1. Fr2LiTmAt6 (space group Fm-3m, No. 225): r²SCAN+rVV10 shifted to the HSE06 gap onset of direct absorption at 10 per μm 3.77 eV, direct absorption at 589 nm 0.00 per μm, efficiency of an ideal solar cell 0.5 μm thick by direct absorption 1.0 %
2. Ra2GdPaO6 (space group Fm-3m): r²SCAN shifted to the HSE06 gap onset of direct absorption at 10 per μm 6.63 eV, direct absorption at 589 nm 0.00 per μm, efficiency of an ideal solar cell 0.5 μm thick by direct absorption 0.0 %
3. Rb2LiSbBr6 (space group Fm-3m, No. 225): r²SCAN+rVV10 shifted to the HSE06 gap onset of direct absorption at 10 per μm 3.53 eV, direct absorption at 589 nm 0.00 per μm, efficiency of an ideal solar cell 0.5 μm thick by direct absorption 1.1 %
4. KRaLaWO6 (space group F-43m): r²SCAN shifted to the HSE06 gap onset of direct absorption at 10 per μm 4.84 eV, direct absorption at 589 nm 0.00 per μm, efficiency of an ideal solar cell 0.5 μm thick by direct absorption 0.0 %
5. Ra2CmTaO6 (space group Fm-3m, No. 225): r²SCAN shifted to the HSE06 gap onset of direct absorption at 10 per μm 4.86 eV, direct absorption at 589 nm 0.00 per μm, efficiency of an ideal solar cell 0.5 μm thick by direct absorption 0.0 %
6. BaZrO3 (barium zirconium oxide) (space group R-3c, No. 167): r²SCAN shifted to the HSE06 gap onset of direct absorption at 10 per μm 5.50 eV, direct absorption at 589 nm 0.00 per μm, efficiency of an ideal solar cell 0.5 μm thick by direct absorption 0.0 %
7. Rb2ZnPdF6 (space group Fm-3m): r²SCAN shifted to the HSE06 gap onset of direct absorption at 10 per μm 4.05 eV, direct absorption at 589 nm 0.00 per μm, efficiency of an ideal solar cell 0.5 μm thick by direct absorption 0.5 %
8. BaSr7Ti8O24 (barium strontium titanium oxide) (space group Pm-3m, No. 221): r²SCAN shifted to the HSE06 gap onset of direct absorption at 10 per μm 4.01 eV, direct absorption at 589 nm 0.00 per μm, efficiency of an ideal solar cell 0.5 μm thick by direct absorption 0.6 %
9. Mg6ZrO8 (magnesium zirconium oxide) (space group Fm-3m, No. 225): r²SCAN shifted to the HSE06 gap onset of direct absorption at 10 per μm 6.62 eV, direct absorption at 589 nm 0.00 per μm, efficiency of an ideal solar cell 0.5 μm thick by direct absorption 0.0 %
10. ZrICl2 (space group Cmcm, No. 63): r²SCAN+rVV10 shifted to the HSE06 gap onset of direct absorption at 10 per μm 1.03 eV, efficiency of an ideal solar cell 0.5 μm thick by direct absorption 24.8 %
11. Cu(O2)F3 (space group P2/m, No. 10): r²SCAN+rVV10 shifted to the HSE06 gap onset of direct absorption at 10 per μm 0.90 eV, efficiency of an ideal solar cell 0.5 μm thick by direct absorption 18.2 %
12. Sr4Al6WO16 (strontium aluminum tungsten oxide) (space group I-43m, No. 217): r²SCAN shifted to the HSE06 gap onset of direct absorption at 10 per μm 6.51 eV, direct absorption at 589 nm 0.00 per μm, efficiency of an ideal solar cell 0.5 μm thick by direct absorption 0.0 %
13. Na6SrBr8 (sodium strontium bromide) (space group Fm-3m, No. 225): r²SCAN+rVV10 shifted to the HSE06 gap onset of direct absorption at 10 per μm 6.31 eV, direct absorption at 589 nm 0.00 per μm, efficiency of an ideal solar cell 0.5 μm thick by direct absorption 0.0 %
14. double perovskite Ba2InNbO6: r²SCAN shifted to the HSE06 gap onset of direct absorption at 10 per μm 5.54 eV, direct absorption at 589 nm 0.00 per μm, efficiency of an ideal solar cell 0.5 μm thick by direct absorption 0.0 %
15. Ra2MgTeO6 (space group Fm-3m): r²SCAN shifted to the HSE06 gap onset of direct absorption at 10 per μm 5.46 eV, direct absorption at 589 nm 0.00 per μm, efficiency of an ideal solar cell 0.5 μm thick by direct absorption 0.2 %
16. NH4F-III: r²SCAN+rVV10 shifted to the HSE06 gap onset of direct absorption at 10 per μm 9.47 eV, direct absorption at 589 nm 0.00 per μm, efficiency of an ideal solar cell 0.5 μm thick by direct absorption 0.0 %
17. fcc Kr (space group Fm-3m): r²SCAN+rVV10 shifted to the HSE06 gap onset of direct absorption at 10 per μm 9.25 eV, direct absorption at 589 nm 0.00 per μm, efficiency of an ideal solar cell 0.5 μm thick by direct absorption 0.0 %
18. Rb2KIrH6 (space group Fm-3m): r²SCAN shifted to the HSE06 gap onset of direct absorption at 10 per μm 5.74 eV, direct absorption at 589 nm 0.00 per μm, efficiency of an ideal solar cell 0.5 μm thick by direct absorption 0.0 %
19. KCaIrH6 (space group F-43m): r²SCAN shifted to the HSE06 gap + spin-orbit coupling onset of direct absorption at 10 per μm 5.48 eV, direct absorption at 589 nm 0.00 per μm, efficiency of an ideal solar cell 0.5 μm thick by direct absorption 0.0 %
20. Ba2YbTaO6 (barium ytterbium tantalum oxide) (space group Fm-3m, No. 225): r²SCAN shifted to the HSE06 gap onset of direct absorption at 10 per μm 5.10 eV, direct absorption at 589 nm 0.00 per μm, efficiency of an ideal solar cell 0.5 μm thick by direct absorption 0.0 %
21. KMnCl3 (potassium manganese chloride) (space group Pm-3m, No. 221): r²SCAN+U shifted to the HSE06 gap onset of direct absorption at 10 per μm 5.72 eV, direct absorption at 589 nm 0.00 per μm, efficiency of an ideal solar cell 0.5 μm thick by direct absorption 0.0 %
22. C18H8B2N4O4 (space group P-1, No. 2): r²SCAN+rVV10 shifted to the HSE06 gap onset of direct absorption at 10 per μm 1.48 eV, efficiency of an ideal solar cell 0.5 μm thick by direct absorption 18.3 %
23. RbK2RhH6 (space group Fm-3m): r²SCAN shifted to the HSE06 gap onset of direct absorption at 10 per μm 5.66 eV, direct absorption at 589 nm 0.00 per μm, efficiency of an ideal solar cell 0.5 μm thick by direct absorption 0.0 %
24. C31H26N2O4S2 (space group P1, No. 1): r²SCAN+rVV10 shifted to the HSE06 gap onset of direct absorption at 10 per μm 1.85 eV, efficiency of an ideal solar cell 0.5 μm thick by direct absorption 23.9 %
25. Cs2PoBr6 (space group Fm-3m, No. 225): r²SCAN+rVV10 shifted to the HSE06 gap onset of direct absorption at 10 per μm 3.58 eV, direct absorption at 589 nm 0.00 per μm, efficiency of an ideal solar cell 0.5 μm thick by direct absorption 1.4 %
26. SrSiO3 (space group Pm-3m): r²SCAN shifted to the HSE06 gap onset of direct absorption at 10 per μm 8.48 eV, direct absorption at 589 nm 0.00 per μm, efficiency of an ideal solar cell 0.5 μm thick by direct absorption 0.0 %
27. C6H8N4O2 (space group P21/c, No. 14): r²SCAN+rVV10 shifted to the HSE06 gap onset of direct absorption at 10 per μm 1.32 eV, efficiency of an ideal solar cell 0.5 μm thick by direct absorption 31.4 %
28. Fr2KTlCl6 (francium potassium thallium chloride) (space group Fm-3m, No. 225): r²SCAN+rVV10 shifted to the HSE06 gap onset of direct absorption at 10 per μm 4.45 eV, direct absorption at 589 nm 0.00 per μm, efficiency of an ideal solar cell 0.5 μm thick by direct absorption 0.0 %